{"compound": "ZrO₂/SiO₂/Si(001)", "system": "O atom (bonded to 1 H at 0.99 Å and 2 Si at 1.79 to 1.80 Å; bonded to the added H; at the Si/SiO2 interface at the channel's upper face) at interstitial H (charge +1; 1.0 Å into the amorphous SiO2 from the Si/SiO2 interface at the channel's upper face) in a stack", "method": "r²SCAN ΔSCF on HSE06 geometries", "remark": "atoms' shifts narrowly missed their lab check; one small model of the interface", "O 1s core-level shift relative to the mean binding energy inside the defect-free amorphous SiO₂ on the channel's upper face [eV]": 1.80}
{"compound": "fluorinated m-HfO₂(-111) at a coverage of 18.3 F atoms nm⁻²", "system": "O atom (bonded to H and O) of intact adsorbed H2O2, adsorbed at a surface density of 0.76 × 10¹⁴ per cm²", "method": "PBEsol ΔSCF on r²SCAN+rVV10 geometries", "remark": "not checked against measurements; the surface is metastable, as it has a lower form; a bond of the surface opens; less sure, as electrons probably drifted into a level that the hole pulls down", "ΔBE(O 1s) vs. O bonded to H and O in H₂O₂(g) [eV]": 0.39}
{"compound": "glassy Ga₂O₃", "system": "O atom (neighbours Ga at 1.90 Å (which has 4 O), Ga at 1.93 Å (4 O), Ga at 1.96 Å (5 O); 2.3 Å from the defect) at an O vacancy holding one H (charge +1; as H on metal; the missing O was bonded to 3 Ga; nearest metals Ga at 1.9 Å, Ga at 1.9 Å, Ga at 2.2 Å, Ga at 3.2 Å and Ga at 3.4 Å)", "method": "r²SCAN ΔSCF", "remark": "not checked against measurements; a learned potential made the glass; without the cell's charged background, about 0.2 eV higher per unit of positive charge", "O 1s core-level binding energy shift relative to the O average in the defect-free film [eV]": 0.43}
{"compound": "amorphous SiO₂ layer between (110)-oriented molybdenum electrodes with an additional 1.8 oxygen atoms per square nanometre", "system": "O atom (bonded to 1 Si at 1.66 Å and 3 Mo at 2.20 to 2.33 Å; 3.7 Å from the defect's centre; 1.7 Å into the amorphous SiO2 from the electrode's outer plane) at interstitial C (0.3 Å outside the electrode's outer plane) in a stack", "method": "r²SCAN ΔSCF", "remark": "atoms' shifts narrowly missed their lab check; one small model of the interface; the stack has a lower, rebuilt form", "ΔBE (O 1s, same atom, with defect minus without) [eV]": 0.75}